Crystal & Space group & Theory & Remark & Result \\
\hline
LiCdTeI & R3m & DFT (PBEsol) & - & elastic constant C13 14.93 GPa; elastic constant C33 31.81 GPa; elastic constant C44 6.34 GPa; Poisson's ratio (Hill average) 0.344; longitudinal speed of sound in a polycrystal 2.783 km/s; transverse speed of sound in a polycrystal 1.357 km/s \\
ZnYPd2 & P4/mmm & DFT (PBEsol) & - & elastic constant C13 113.7 GPa; elastic constant C33 156.0 GPa; elastic constant C44 41.22 GPa; Drude plasma energy (mean over directions) 5.229 eV; Drude plasma energy (in the basal plane) 5.318 eV; Drude plasma energy (along c) 5.045 eV \\
RhLuH₆ & R3̄m & DFT (PBEsol) & - & elastic constant C13 51.95 GPa; elastic constant C33 142.7 GPa; elastic constant C44 38.49 GPa; Poisson's ratio (Hill average) 0.263; longitudinal speed of sound in a polycrystal 4.480 km/s; transverse speed of sound in a polycrystal 2.539 km/s \\
Ru₃W & I4/mmm & hybrid DFT (HSE06) & - & elastic constant C13 254.8 GPa; elastic constant C33 552.8 GPa; elastic constant C44 246.7 GPa; Poisson's ratio (Hill average) 0.263; longitudinal speed of sound in a polycrystal 6.498 km/s; transverse speed of sound in a polycrystal 3.686 km/s \\
PtRh₂Ir & I4/mmm & DFT (PBEsol) & - & elastic constant C13 226.3 GPa; elastic constant C33 497.6 GPa; elastic constant C44 206.7 GPa; Drude plasma energy (mean over directions) 7.831 eV; Drude plasma energy (in the basal plane) 8.313 eV; Drude plasma energy (along c) 6.765 eV \\
ordered Cd₀.₄Zn₀.₆Te & R3m & DFT (PBEsol) & - & elastic constant C13 28.73 GPa; elastic constant C33 86.34 GPa; elastic constant C44 15.59 GPa; Poisson's ratio (Hill average) 0.320; longitudinal speed of sound in a polycrystal 3.484 km/s; transverse speed of sound in a polycrystal 1.792 km/s \\
TiPdNiAu & I-4m2 & DFT (PBEsol) & - & elastic constant C13 156.0 GPa; elastic constant C33 296.4 GPa; elastic constant C44 102.5 GPa; Drude plasma energy (mean over directions) 4.092 eV; Drude plasma energy (in the basal plane) 3.917 eV; Drude plasma energy (along c) 4.422 eV \\
ordered Si₁.₅Ge₁.₅N₄ & R3̄m & DFT (PBEsol) & - & elastic constant C13 91.81 GPa; elastic constant C33 628.6 GPa; elastic constant C44 184.1 GPa; Poisson's ratio (Hill average) 0.195; Vickers hardness (empirical estimate) 31.59 GPa; longitudinal speed of sound in a polycrystal 10.12 km/s \\
CsAcO2 & P63/mmc & DFT (LDA) & - & elastic constant C13 36.73 GPa; elastic constant C33 94.20 GPa; elastic constant C44 13.88 GPa; Poisson's ratio (Hill average) 0.331; longitudinal speed of sound in a polycrystal 3.728 km/s; transverse speed of sound in a polycrystal 1.874 km/s \\
LiNaRb₂Se₂ & P4̄m2 & DFT (PBEsol) & - & elastic constant C13 16.62 GPa; elastic constant C33 33.28 GPa; elastic constant C44 10.20 GPa; Poisson's ratio (Hill average) 0.278; longitudinal speed of sound in a polycrystal 3.306 km/s; transverse speed of sound in a polycrystal 1.833 km/s \\
RhCsTe₂ & R3̄m & DFT (PBEsol) & - & elastic constant C13 27.70 GPa; elastic constant C33 57.59 GPa; elastic constant C44 24.35 GPa; Poisson's ratio (Hill average) 0.274; longitudinal speed of sound in a polycrystal 3.391 km/s; transverse speed of sound in a polycrystal 1.893 km/s \\
Hf₂N₂S & P6₃/mmc & DFT (PBEsol) & - & elastic constant C13 107.9 GPa; elastic constant C33 284.8 GPa; elastic constant C44 87.29 GPa; Poisson's ratio (Hill average) 0.309; longitudinal speed of sound in a polycrystal 5.397 km/s; transverse speed of sound in a polycrystal 2.835 km/s \\
Cd₃Ti₄ & P6/mmm & DFT (PBEsol) & - & elastic constant C13 72.35 GPa; elastic constant C33 174.2 GPa; elastic constant C44 43.21 GPa; largest spin moment on one atom 0.376 μB; Poisson's ratio (Hill average) 0.299; longitudinal speed of sound in a polycrystal 4.999 km/s \\
Sn₂HgZnO₆ & R3 & DFT (PBEsol) & - & elastic constant C13 113.7 GPa; elastic constant C33 220.9 GPa; elastic constant C44 68.43 GPa; Poisson's ratio (Hill average) 0.313; longitudinal speed of sound in a polycrystal 5.689 km/s; transverse speed of sound in a polycrystal 2.966 km/s \\
Ni₄Mn₃Co & P4/mmm & DFT (PBEsol) & not the ground state & elastic constant C13 177.6 GPa; elastic constant C33 367.8 GPa; elastic constant C44 171.5 GPa; largest spin moment on one atom 1.788 μB; Poisson's ratio (Hill average) 0.266; longitudinal speed of sound in a polycrystal 6.453 km/s \\
NiMoNb₂ & P4/mmm & DFT (PBEsol) & - & elastic constant C13 144.3 GPa; elastic constant C33 329.4 GPa; elastic constant C44 49.95 GPa; Drude plasma energy (mean over directions) 5.144 eV; Drude plasma energy (in the basal plane) 4.999 eV; Drude plasma energy (along c) 5.422 eV \\
Mg2In2Se5 & P-3m1 & rev-vdW-DF2 & - & elastic constant C13 16.17 GPa; elastic constant C33 54.73 GPa; elastic constant C44 11.17 GPa; Poisson's ratio (Hill average) 0.301 \\
CdKP & P6₃/mmc & DFT (PBEsol) & - & elastic constant C13 10.44 GPa; elastic constant C33 32.42 GPa; elastic constant C44 14.62 GPa; Poisson's ratio (Hill average) 0.231; longitudinal speed of sound in a polycrystal 4.080 km/s; transverse speed of sound in a polycrystal 2.413 km/s \\
BaLi₂Te₂ & P3̄m1 & DFT (PBEsol) & - & elastic constant C13 19.09 GPa; elastic constant C33 56.39 GPa; elastic constant C44 19.12 GPa; Poisson's ratio (Hill average) 0.249; longitudinal speed of sound in a polycrystal 3.409 km/s; transverse speed of sound in a polycrystal 1.971 km/s \\
ordered CuS₀.₅Te₀.₅ & P4̄m2 & DFT (LDA) & - & elastic constant C13 86.78 GPa; elastic constant C33 106.9 GPa; elastic constant C44 14.64 GPa; Poisson's ratio (Hill average) 0.445; longitudinal speed of sound in a polycrystal 4.146 km/s; transverse speed of sound in a polycrystal 1.305 km/s \\
Ag₂TeI₆ & R3̄ & rVV10 & - & elastic constant C13 15.06 GPa; elastic constant C33 27.66 GPa; elastic constant C44 7.68 GPa; Poisson's ratio (Hill average) 0.332 \\
Ge3Si11 & R3m & DFT (PBEsol) & - & elastic constant C13 40.19 GPa; elastic constant C33 183.9 GPa; elastic constant C44 53.94 GPa; Poisson's ratio (Hill average) 0.225; Vickers hardness (empirical estimate) 9.022 GPa; longitudinal speed of sound in a polycrystal 7.437 km/s \\
Sr₃As₂ & P3̄m1 & vdW-DF3-opt2 & - & elastic constant C13 29.43 GPa; elastic constant C33 31.97 GPa; elastic constant C44 28.65 GPa; Poisson's ratio (Hill average) 0.293; longitudinal speed of sound in a polycrystal 3.666 km/s; transverse speed of sound in a polycrystal 1.983 km/s \\
Cd3Mg3S2Se4 & P3m1 & DFT (PBEsol) & - & elastic constant C13 37.87 GPa; elastic constant C33 79.49 GPa; elastic constant C44 13.42 GPa; Poisson's ratio (Hill average) 0.366; longitudinal speed of sound in a polycrystal 4.149 km/s; transverse speed of sound in a polycrystal 1.910 km/s \\